With r2SCAN, we obtain for trigonal AlGa₃PAs₃ [P3m1, No. 156] (-1% biaxial strain in the (0001) plane) a lowest optical-branch frequency at the BZ center (negative for an imaginary mode) of 52.84 cm-1. With HSE06, we obtain for rhombohedral cesium sodium cerium chloride CsNa₂CeCl₆ [R3, No. 146] a magnetic moment per atom of 0.10 μB/atom. Calculations on rhombohedral SrBaAsBr [R3m, No. 160] with PET-OMAD-S (machine-learned potential) yield a Hill shear modulus of 11.67 GPa, a polycrystalline Young's modulus (Hill) of 30.26 GPa, a stiffness matrix element C11 of 44.91 GPa, a stiffness matrix element C12 of 18.18 GPa, a stiffness matrix element C13 of 12.19 GPa and a stiffness matrix element C33 of 47.69 GPa. With MACE-MPA-0 (machine-learned potential), we obtain for BaMn2Bi2 [I4/mmm] (at 1.5 GPa) a lowest optical-branch frequency at the BZ center (negative for an imaginary mode) of 46.56 cm-1.